Relaxed structures from a DFT study of an ordered monolayer of the thiol C4H10S (R-SH → RS* + H*, R = butyl, H* on a surface anion) on bare RuO2(110)

They can include metastable forms, forms that only their symmetry keeps from distorting, and reference structures, such as a clean host or a free molecule. Many lattices were held, and may come from another functional. Learned potentials proposed many of the starting structures, and made any amorphous part.

A slab (8 C, 20 H, 24 O, 12 Ru and 2 S atoms), relaxed in rev-vdW-DF2 with the first 12 atoms held:
66
Lattice="5.1393 -3.4846 0 3.544 5.2269 0 0 0 36" pbc="T T F"
O 2.57 -1.742 1
O 0 0 1
Ru 3.855 -2.614 2.229
O 4.937 -1.017 2.229
Ru 1.285 -0.871 2.229
O 2.367 0.725 2.229
Ru 4.342 0.871 2.229
O 6.316 1.017 2.229
Ru 1.772 2.613 2.229
O 3.747 2.759 2.229
O 2.57 -1.742 3.457
O 0 0 3.457
O 4.342 0.869 4.161
O 1.772 2.615 4.161
Ru 2.571 -1.74 5.381
O 4.544 -1.601 5.387
Ru 5.627 0 5.41
O 1.971 0.145 5.384
O 6.708 1.601 5.386
Ru 3.058 1.742 5.41
O 4.143 3.34 5.384
Ru 3.543 5.225 5.381
O 4.339 0.871 6.658
O 1.777 2.614 6.655
O 2.567 -1.733 7.312
O 3.544 5.217 7.311
Ru 3.854 -2.613 8.501
Ru 4.826 4.356 8.514
O 4.927 -1.042 8.596
O 2.364 0.72 8.637
O 6.329 1.041 8.601
O 3.751 2.761 8.638
Ru 6.899 -0.88 8.673
Ru 4.358 0.878 8.682
O 5.134 -3.477 9.845
O 2.576 -1.736 9.853
H 3.034 -1.058 10.402
H 8.24 1.104 10.444
S 6.802 -0.611 10.971
S 4.486 0.557 10.977
H 1.402 0.552 11.501
H 5.79 2.469 11.601
C 1.143 1.472 12.039
H 5.181 -1.957 12.081
C 4.997 1.905 12.109
H 4.119 2.569 12.188
H 2.698 0.94 13.44
H 6.436 0.936 13.38
C 1.753 1.509 13.442
C 5.431 1.381 13.474
H 2.012 2.54 13.739
H 4.76 0.569 13.815
H 0.48 -0.087 14.159
H 6.113 3.31 14.181
H 5.03 -1.948 14.534
C 0.806 0.917 14.489
C 5.466 2.484 14.534
H 4.453 2.913 14.647
H 2.355 0.201 15.847
H 6.973 1.54 15.798
C 1.45 0.832 15.871
C 5.96 1.968 15.885
H 1.753 1.831 16.226
H 5.296 1.175 16.268
H 0.763 0.405 16.619
H 5.996 2.768 16.64

A slab (8 C, 20 H, 24 O, 12 Ru and 2 S atoms), relaxed in rev-vdW-DF2 with the first 12 atoms held:
66
Lattice="5.1393 -3.4846 0 3.544 5.2269 0 0 0 36" pbc="T T F"
O 2.57 -1.742 1
O 0 0 1
Ru 3.855 -2.614 2.229
O 4.937 -1.017 2.229
Ru 1.285 -0.871 2.229
O 2.367 0.725 2.229
Ru 4.342 0.871 2.229
O 6.316 1.017 2.229
Ru 1.772 2.613 2.229
O 3.747 2.759 2.229
O 2.57 -1.742 3.457
O 0 0 3.457
O 4.343 0.874 4.166
O 1.773 2.613 4.166
O 4.542 -1.595 5.383
Ru 0.003 0.004 5.376
Ru 5.627 0.001 5.418
O 1.977 0.142 5.383
O 6.714 1.598 5.387
Ru 3.058 1.743 5.418
O 4.14 3.345 5.389
Ru 6.113 3.483 5.377
O 6.907 -0.872 6.669
O 4.347 0.875 6.668
O 5.152 -3.459 7.303
O 2.575 -1.747 7.305
Ru 3.865 -2.601 8.503
Ru 1.292 -0.862 8.491
O 2.366 0.713 8.615
O 6.332 1.03 8.636
O 3.759 2.793 8.606
O 4.94 -1.011 8.652
Ru 4.338 0.873 8.698
Ru 1.79 2.633 8.696
O 0.03 0.028 9.831
O 6.092 3.457 9.832
H 0.488 0.692 10.395
H 5.63 2.762 10.356
S 4.217 1.145 10.998
S 1.872 2.39 11.028
H 3.092 -0.911 11.435
H 7.688 1.148 11.411
C 3.733 -0.275 12.058
C 7.646 0.284 12.083
H 4.666 -0.829 12.255
H 3.547 3.488 12.324
H 2.104 0.664 13.088
H 5.869 1.008 13.087
C 3.042 0.145 13.344
C 6.874 0.639 13.352
H 5.719 3.415 13.627
H 7.407 1.521 13.759
H 3.66 0.869 13.906
H 6.166 -1.261 14.121
C 2.719 -1.061 14.23
C 6.774 -0.403 14.462
H 3.659 -1.547 14.55
H 2.641 2.679 14.678
H 0.923 -0.241 15.159
C 1.887 -0.688 15.457
H 5.165 0.582 15.566
C 6.175 0.176 15.743
H 2.411 0.047 16.09
H 6.797 0.998 16.133
H 5.213 3.656 16.079
H 6.094 -0.587 16.534

A slab (8 C, 20 H, 24 O, 12 Ru and 2 S atoms), relaxed in rev-vdW-DF2 with the first 12 atoms held:
66
Lattice="0.9744 6.9692 0 -5.1393 3.4846 0 0 0 36" pbc="T T F"
O 0 0 1
O -2.569 1.742 1
Ru -1.285 0.871 2.229
O -0.202 2.467 2.229
Ru -3.854 2.613 2.229
O -2.772 4.21 2.229
Ru -0.797 4.356 2.229
Ru -3.367 6.098 2.229
O -1.393 6.244 2.229
O -3.962 7.986 2.229
O 0 0 3.457
O -2.569 1.742 3.457
O -0.788 4.367 4.163
O -3.36 6.111 4.162
Ru -2.562 1.756 5.377
O -0.589 1.895 5.369
Ru -5.133 3.494 5.38
O -3.162 3.641 5.367
Ru -2.076 5.236 5.412
O -0.993 6.838 5.401
Ru -4.646 6.977 5.412
O -3.56 8.58 5.401
O -0.796 4.362 6.667
O -3.358 6.1 6.654
O -2.519 1.827 7.301
O -5.094 3.553 7.309
Ru -1.25 0.939 8.497
Ru -3.808 2.683 8.504
O -0.16 2.499 8.645
O -1.342 6.312 8.585
O -3.902 8.064 8.552
O -2.739 4.265 8.696
Ru -0.736 4.424 8.69
Ru -3.326 6.157 8.672
O 0.938 6.942 9.829
O -2.569 1.743 9.864
H 0.398 6.174 10.129
H -2.131 2.353 10.497
S -0.55 4.065 10.995
S -3.361 6.463 10.957
H -3.622 4.103 11.279
H 0.15 1.519 11.93
C -3.888 4.976 11.886
H -4.321 9.304 12.004
C -0.075 5.267 12.325
H -0.906 5.987 12.404
H -2.305 4.386 13.212
C -3.269 4.91 13.281
H -0.296 3.512 13.592
C 0.191 4.505 13.637
H -3.057 5.922 13.667
H -3.865 7.785 13.696
H -4.325 3.146 13.859
H -0.017 1.162 14.283
C -4.163 4.159 14.26
C -0.259 5.193 14.932
H -1.354 5.271 14.948
H 0.111 6.226 14.971
H -2.662 3.477 15.693
C -3.601 4.055 15.678
H -3.39 5.05 16.101
H -0.159 3.388 16.156
C 0.217 4.425 16.164
H -3.821 7.86 16.202
H -4.308 3.551 16.354
H -0.131 4.897 17.095

A slab (8 C, 20 H, 24 O, 12 Ru and 2 S atoms), relaxed in rev-vdW-DF2 with the first 12 atoms held:
66
Lattice="5.1393 -3.4846 0 3.544 5.2269 0 0 0 36" pbc="T T F"
O 2.57 -1.742 1
O 0 0 1
Ru 3.855 -2.614 2.229
O 4.937 -1.017 2.229
Ru 1.285 -0.871 2.229
O 2.367 0.725 2.229
Ru 4.342 0.871 2.229
O 6.316 1.017 2.229
Ru 1.772 2.613 2.229
O 3.747 2.759 2.229
O 2.57 -1.742 3.457
O 0 0 3.457
O 4.342 0.873 4.165
O 1.771 2.611 4.164
O 4.541 -1.597 5.384
Ru 0.001 0.002 5.378
Ru 5.626 0 5.416
O 1.975 0.14 5.387
O 6.712 1.596 5.383
Ru 3.057 1.742 5.417
O 4.139 3.343 5.387
Ru 6.113 3.481 5.378
O 6.906 -0.873 6.665
O 4.347 0.873 6.666
O 5.138 -3.474 7.306
O 6.113 3.467 7.306
Ru 7.397 2.612 8.508
Ru 4.828 4.352 8.491
O 4.929 -1.023 8.647
O 2.358 0.698 8.597
O 6.319 1.017 8.645
O 3.756 2.778 8.612
Ru 4.328 0.862 8.694
Ru 1.783 2.617 8.694
O 0.022 0.005 9.826
O 6.088 3.468 9.842
H 0.477 0.641 10.422
H 5.621 2.783 10.373
S 4.202 1.076 11.013
S 1.846 2.374 11.003
H 4.042 -1.288 11.257
H 7.335 1.212 11.405
C 3.96 -0.477 11.985
C 7.585 0.323 11.994
H 3.543 3.712 11.996
H 5.666 3.729 12.478
H 4.836 -0.504 12.645
H 2.019 0.247 12.712
C 2.688 -0.619 12.837
C 7.054 0.446 13.423
H 6.026 0.851 13.418
H 6.409 -1.567 13.866
H 7.674 1.229 13.904
H 2.981 2.21 14.172
C 3.032 -0.815 14.317
C 1.977 2.663 14.272
H 3.762 -1.642 14.408
H 3.547 0.088 14.694
H 4.872 3.171 14.856
H 1.064 -0.316 15.119
C 1.814 -1.122 15.184
C 6.801 -0.561 15.744
H 5.796 -0.12 15.859
H 2.089 -1.241 16.244
H 7.526 0.141 16.187
H 1.688 1.994 16.335

A slab (8 C, 20 H, 36 O, 18 Ru and 2 S atoms), relaxed in rev-vdW-DF2 with the first 18 atoms held:
84
Lattice="7.7089 -5.2269 0 3.544 5.2269 0 0 0 36" pbc="T T F"
O 5.139 -3.485 1
O 2.57 -1.742 1
O 0 0 1
Ru 6.424 -4.356 2.229
O 7.507 -2.76 2.229
Ru 3.855 -2.614 2.229
O 4.937 -1.017 2.229
Ru 1.285 -0.871 2.229
Ru 6.911 -0.871 2.229
O 8.886 -0.725 2.229
O 2.367 0.725 2.229
Ru 4.342 0.871 2.229
O 6.316 1.017 2.229
Ru 1.772 2.613 2.229
O 3.747 2.759 2.229
O 5.139 -3.485 3.457
O 2.57 -1.742 3.457
O 0 0 3.457
O 6.905 -0.877 4.141
O 4.336 0.866 4.139
O 1.769 2.603 4.142
O 7.109 -3.352 5.401
Ru 8.208 -1.757 5.371
O 4.533 -1.607 5.403
O 9.284 -0.148 5.385
Ru 5.605 0.006 5.369
O 1.974 0.141 5.392
O 6.704 1.6 5.386
Ru 3.058 1.739 5.386
Ru 8.679 1.734 5.403
O 4.139 3.336 5.382
Ru 6.107 3.483 5.408
Ru 3.547 5.22 5.404
O 6.904 -0.869 6.569
O 4.332 0.88 6.635
O 1.79 2.612 6.635
O 8.666 1.708 7.346
O 6.091 3.468 7.347
O 3.543 5.19 7.337
O 7.482 -2.774 8.51
Ru 6.911 -0.898 8.455
Ru 9.462 -2.636 8.629
O 4.951 -1.038 8.568
O 8.87 -0.751 8.582
O 2.366 0.694 8.613
Ru 9.947 0.852 8.589
O 6.311 0.98 8.56
Ru 7.409 2.581 8.587
Ru 4.806 4.33 8.59
Ru 4.338 0.846 8.664
O 3.735 2.733 8.713
O 8.683 1.727 9.713
O 2.591 -1.748 9.903
O 11.225 -0.008 9.925
H 8.141 -4.547 10.497
H 3.031 -1.082 10.501
H 7.563 -0.893 10.567
S 9.135 -2.726 10.935
S 4.546 0.488 10.964
H 6.751 -2.365 11.236
C 7.651 -1.73 11.313
H 4.159 2.838 11.328
H 8.615 0.807 12.043
C 4.411 1.998 11.989
H 6.562 2.227 12.069
H 9.825 -0.44 12.347
H 1.942 -0.796 12.634
C 7.788 -1.076 12.69
C 8.885 -0.009 12.739
H 3.567 1.847 12.683
C 5.701 2.282 12.758
H 6.812 -0.63 12.953
H 7.989 -1.867 13.439
C 5.658 3.667 13.416
H 4.273 -1.285 13.506
H 5.858 1.506 13.529
H 6.337 -3.893 14.144
C 9.113 0.543 14.144
H 4.789 3.727 14.097
C 3.399 -1.234 14.177
H 3.366 -0.22 14.609
H 8.19 0.976 14.562
H 9.45 -0.251 14.832
H 3.567 -1.944 15.003

A slab (8 C, 20 H, 36 O, 18 Ru and 2 S atoms), relaxed in rev-vdW-DF2 with the first 18 atoms held:
84
Lattice="-1.5952 8.7116 0 -6.1137 -3.4846 0 0 0 36" pbc="T T F"
O 0 0 1
O -2.569 1.742 1
O -5.139 3.484 1
O -6.316 -1.017 2.229
Ru -4.341 -0.871 2.229
O -2.367 -0.726 2.229
Ru -1.285 0.871 2.229
O -4.937 1.017 2.229
Ru -3.854 2.613 2.229
O -2.772 4.21 2.229
Ru -6.424 4.356 2.229
Ru -0.797 4.356 2.229
O -5.341 5.952 2.229
Ru -3.367 6.098 2.229
O -1.393 6.244 2.229
O 0 0 3.457
O -2.569 1.742 3.457
O -5.139 3.484 3.457
O -4.337 -0.858 4.14
O -6.893 0.887 4.142
O -3.356 6.114 4.142
Ru -6.106 -3.471 5.399
Ru -3.067 -1.719 5.369
O -1.965 -0.126 5.405
Ru -5.619 0.008 5.39
O -4.533 1.608 5.4
Ru -2.561 1.756 5.402
O -0.592 1.897 5.373
O -7.094 3.356 5.412
Ru -5.123 3.496 5.4
O -3.153 3.638 5.369
Ru -2.055 5.228 5.374
O -5.73 5.379 5.377
O -4.347 -0.864 6.629
O -6.905 0.867 6.645
O -3.363 6.101 6.569
O -6.08 -3.407 7.343
O -2.523 1.807 7.336
O -5.092 3.523 7.332
Ru -3.33 6.157 8.45
O -2.319 -0.679 8.533
O -1.376 6.294 8.53
Ru -1.229 0.932 8.604
O -4.888 1.059 8.588
Ru -3.815 2.662 8.578
O -2.754 4.279 8.65
Ru -6.403 4.413 8.569
O -5.282 5.992 8.581
O -6.27 -0.945 8.729
Ru -4.292 -0.827 8.665
Ru -6.883 0.931 8.656
O -6.082 -3.467 9.692
O -2.525 1.802 9.938
O -5.136 3.519 9.89
H -5.588 2.805 10.445
H -2.973 1.187 10.574
H -2.253 6.499 10.788
S -3.891 -0.834 10.954
S -6.755 1.191 10.979
H -3.713 4.501 11.249
H -6.197 -1.391 11.401
C -1.986 5.766 11.579
H -5.083 -2.733 11.745
C -5.236 -1.647 11.875
C -3.219 5.021 12.086
H -3.937 5.788 12.436
H -1.528 6.358 12.392
H -2.222 3.266 12.844
H -4.691 2.768 12.857
C -2.941 4.022 13.207
C -5.234 -1.258 13.348
H -5.482 -0.184 13.439
H -1.112 1.427 13.629
C -4.217 3.325 13.683
H -4.224 -1.389 13.779
H -5.932 -3.157 14.115
C -6.245 -2.097 14.138
H -4.953 4.056 14.06
H -2.45 4.538 14.056
H -4.011 2.607 14.493
C -6.396 -1.626 15.584
H -0.622 2.906 15.62
H -5.437 -1.684 16.124
H -1.015 1.249 16.134

A slab (8 C, 20 H, 36 O, 18 Ru and 2 S atoms), relaxed in rev-vdW-DF2 with the first 18 atoms held:
84
Lattice="7.7089 -5.2269 0 3.544 5.2269 0 0 0 36" pbc="T T F"
O 5.139 -3.485 1
O 2.57 -1.742 1
O 0 0 1
Ru 6.424 -4.356 2.229
O 7.507 -2.76 2.229
Ru 3.855 -2.614 2.229
O 4.937 -1.017 2.229
Ru 1.285 -0.871 2.229
Ru 6.911 -0.871 2.229
O 8.886 -0.725 2.229
O 2.367 0.725 2.229
Ru 4.342 0.871 2.229
O 6.316 1.017 2.229
Ru 1.772 2.613 2.229
O 3.747 2.759 2.229
O 5.139 -3.485 3.457
O 2.57 -1.742 3.457
O 0 0 3.457
O 6.905 -0.876 4.14
O 4.336 0.866 4.139
O 1.769 2.603 4.141
O 7.109 -3.352 5.401
Ru 8.207 -1.757 5.37
O 4.533 -1.607 5.403
O 9.284 -0.149 5.385
Ru 5.605 0.006 5.368
O 1.975 0.141 5.393
O 6.704 1.6 5.385
Ru 3.058 1.739 5.385
Ru 8.679 1.734 5.403
O 4.139 3.336 5.382
Ru 6.107 3.483 5.408
Ru 3.547 5.22 5.405
O 6.904 -0.87 6.566
O 4.331 0.88 6.635
O 1.791 2.611 6.633
O 8.664 1.707 7.345
O 6.089 3.468 7.347
O 3.545 5.186 7.339
O 7.48 -2.778 8.504
Ru 6.908 -0.9 8.452
Ru 9.458 -2.637 8.626
O 4.947 -1.041 8.567
O 8.866 -0.752 8.578
O 2.365 0.693 8.617
Ru 9.945 0.85 8.587
O 6.31 0.977 8.555
Ru 7.405 2.578 8.587
Ru 4.806 4.325 8.595
Ru 4.335 0.845 8.662
O 3.732 2.731 8.716
O 8.682 1.726 9.71
O 11.225 -0.005 9.926
O 6.132 3.468 9.914
H 8.148 -4.542 10.49
H 3.037 -1.094 10.506
H 7.499 -0.919 10.553
S 9.125 -2.707 10.929
S 4.571 0.488 10.958
H 6.727 -2.423 11.196
C 7.606 -1.764 11.292
H 4.184 2.828 11.372
H 8.38 0.829 12.027
C 4.361 1.961 12.021
H 9.678 -0.333 12.286
H 6.462 2.385 12.302
H 2.361 -0.286 12.644
H 3.457 1.798 12.631
C 7.707 -1.115 12.674
C 8.723 0.029 12.709
H 4.151 4.668 12.75
C 5.576 2.164 12.925
H 6.704 -0.747 12.952
C 1.544 -0.571 13.329
H 7.978 -1.895 13.411
H 5.789 1.224 13.463
C 5.354 3.285 13.952
H 6.134 -3.808 14.094
H 1.466 0.211 14.101
C 8.955 0.587 14.111
H 8.02 0.967 14.555
H 4.511 3.007 14.613
H 6.247 3.342 14.599
H 9.353 -0.188 14.787

A slab (4 C, 10 H, 24 O, 12 Ru and 1 S atoms), relaxed in rev-vdW-DF2 with the first 12 atoms held:
51
Lattice="0.9744 6.9692 0 -5.1393 3.4846 0 0 0 36" pbc="T T F"
O 0 0 1
O -2.569 1.742 1
Ru -1.285 0.871 2.229
O -0.202 2.467 2.229
Ru -3.854 2.613 2.229
O -2.772 4.21 2.229
Ru -0.797 4.356 2.229
Ru -3.367 6.098 2.229
O -1.393 6.244 2.229
O -3.962 7.986 2.229
O 0 0 3.457
O -2.569 1.742 3.457
O -0.795 4.358 4.137
O -3.366 6.102 4.132
Ru -2.566 1.748 5.404
O -0.596 1.884 5.388
Ru -5.137 3.487 5.411
O -3.167 3.63 5.388
Ru -2.095 5.243 5.365
O -0.996 6.834 5.397
Ru -4.636 6.962 5.364
O -3.561 8.573 5.399
O -0.797 4.362 6.568
O -3.369 6.096 6.628
O -2.554 1.759 7.341
O -5.127 3.505 7.364
Ru -0.778 4.372 8.446
Ru -1.279 0.88 8.624
O -0.209 2.506 8.632
Ru -3.842 2.629 8.618
O -2.727 4.217 8.602
O -1.385 6.238 8.594
O -3.957 7.991 8.567
Ru -3.365 6.105 8.653
O -5.111 3.517 9.703
O -1.599 8.706 10.003
H -2.08 8.006 10.526
H -0.278 4.835 10.666
S -3.261 6.079 10.953
H -0.502 2.326 11.094
C 0.226 2.936 11.647
C -0.214 4.392 11.696
H -0.215 7.198 11.985
H -3.504 8.964 12.033
H -1.25 4.41 12.08
C 0.677 5.296 12.549
H 0.278 2.543 12.677
C 0.019 6.629 12.897
H -0.288 0.278 13.518
H -0.92 6.476 13.453
H -4.214 8.233 13.479

A slab (4 C, 10 H, 24 O, 12 Ru and 1 S atoms), relaxed in rev-vdW-DF2 with the first 12 atoms held:
51
Lattice="5.1393 -3.4846 0 3.544 5.2269 0 0 0 36" pbc="T T F"
O 2.57 -1.742 1
O 0 0 1
Ru 3.855 -2.614 2.229
O 4.937 -1.017 2.229
Ru 1.285 -0.871 2.229
O 2.367 0.725 2.229
Ru 4.342 0.871 2.229
O 6.316 1.017 2.229
Ru 1.772 2.613 2.229
O 3.747 2.759 2.229
O 2.57 -1.742 3.457
O 0 0 3.457
O 6.904 -0.879 4.134
O 4.337 0.862 4.137
O 4.537 -1.608 5.404
Ru 5.635 -0.014 5.368
O 1.968 0.134 5.4
O 6.711 1.595 5.388
Ru 3.04 1.745 5.362
O 4.137 3.338 5.384
Ru 6.109 3.476 5.413
Ru 3.541 5.22 5.405
O 4.34 0.878 6.57
O 1.775 2.616 6.628
O 3.537 5.202 7.34
O 6.093 3.458 7.37
O 4.924 -1.023 8.545
Ru 4.343 0.85 8.462
Ru 6.898 -0.883 8.622
O 2.385 0.719 8.6
O 6.3 0.998 8.618
Ru 7.393 2.599 8.617
O 3.732 2.717 8.634
Ru 4.818 4.341 8.628
O 6.114 3.478 9.707
O 3.536 5.211 9.984
H 0.465 0.673 10.542
H 4.829 0.432 10.633
S 6.746 -1.036 10.947
C 5.46 0.122 11.508
H 6.769 1.833 11.533
H 4.338 2.586 11.626
H 4.777 -0.434 12.173
C 6.024 1.365 12.195
H 2.556 -1.044 12.321
C 4.924 2.372 12.537
H 6.561 1.052 13.11
C 5.474 3.689 13.082
H 4.217 1.923 13.259
H 4.659 4.383 13.342
H 2.541 -1.695 13.986

A slab (4 C, 10 H, 24 O, 12 Ru and 1 S atoms), relaxed in rev-vdW-DF2 with the first 12 atoms held:
51
Lattice="0.9744 6.9692 0 -5.1393 3.4846 0 0 0 36" pbc="T T F"
O 0 0 1
O -2.569 1.742 1
Ru -1.285 0.871 2.229
O -0.202 2.467 2.229
Ru -3.854 2.613 2.229
O -2.772 4.21 2.229
Ru -0.797 4.356 2.229
Ru -3.367 6.098 2.229
O -1.393 6.244 2.229
O -3.962 7.986 2.229
O 0 0 3.457
O -2.569 1.742 3.457
O -0.797 4.359 4.135
O -3.363 6.103 4.131
Ru 0.001 0.004 5.414
Ru -2.567 1.749 5.407
O -0.596 1.886 5.389
O -3.168 3.63 5.39
Ru -2.095 5.241 5.365
O -0.997 6.835 5.4
Ru -4.634 6.964 5.359
O -3.562 8.575 5.399
O -0.793 4.357 6.559
O -3.372 6.092 6.629
O -2.563 1.761 7.344
O -5.13 3.504 7.368
Ru -0.797 4.374 8.436
Ru -1.281 0.887 8.626
O -0.21 2.51 8.626
Ru -3.855 2.622 8.628
O -2.743 4.216 8.616
Ru -3.363 6.103 8.638
O -1.388 6.242 8.562
O -3.983 7.991 8.594
O -5.127 3.516 9.71
O -1.6 8.711 9.99
H -2.079 8.015 10.528
H -1.415 4.694 10.687
S -3.282 6.237 10.949
C -1.98 5.115 11.555
H -3.336 3.457 11.784
H -0.968 2.592 11.936
H -1.255 5.712 12.134
C -2.566 3.972 12.384
C -1.497 2.972 12.828
H -1.876 8.241 13
H -3.081 4.4 13.264
H -0.737 3.487 13.446
C -2.092 1.798 13.605
H -1.315 1.069 13.884
H -2.586 2.136 14.531

A slab (4 C, 10 H, 24 O, 12 Ru and 1 S atoms), relaxed in rev-vdW-DF2 with the first 12 atoms held:
51
Lattice="0.9744 6.9692 0 -5.1393 3.4846 0 0 0 36" pbc="T T F"
O 0 0 1
O -2.569 1.742 1
Ru -1.285 0.871 2.229
O -0.202 2.467 2.229
Ru -3.854 2.613 2.229
O -2.772 4.21 2.229
Ru -0.797 4.356 2.229
Ru -3.367 6.098 2.229
O -1.393 6.244 2.229
O -3.962 7.986 2.229
O 0 0 3.457
O -2.569 1.742 3.457
O -0.795 4.355 4.131
O -3.366 6.102 4.134
Ru -2.57 1.743 5.407
O -0.601 1.885 5.396
Ru -5.138 3.488 5.413
Ru 0.474 3.495 5.365
O -3.165 3.626 5.393
Ru -2.066 5.218 5.357
O -0.995 6.83 5.391
O -3.566 8.575 5.396
O -0.793 4.364 6.629
O -3.363 6.091 6.558
O -2.57 1.747 7.345
O -0.006 0.004 7.368
Ru -3.368 6.104 8.436
Ru -1.286 0.879 8.631
O -0.185 2.479 8.575
Ru -3.85 2.626 8.626
O -2.759 4.238 8.608
Ru -0.777 4.366 8.639
O -1.425 6.255 8.626
O -3.936 7.971 8.585
O 0.966 6.96 9.708
O -2.57 1.768 10.011
H -2.116 2.484 10.529
H -3.937 6.383 10.621
S -0.721 4.365 10.946
C -4.518 6.753 11.504
H -0.644 1.523 11.695
H -3.371 4.31 11.789
H -3.808 7.362 12.088
C 0.096 2.074 12.3
C -3.936 4.584 12.697
H -4.216 9.783 12.653
H -0.436 2.444 13.197
C -4.489 3.314 13.342
H -3.213 5.081 13.369
H -3.681 2.605 13.585
H -5.033 3.538 14.275
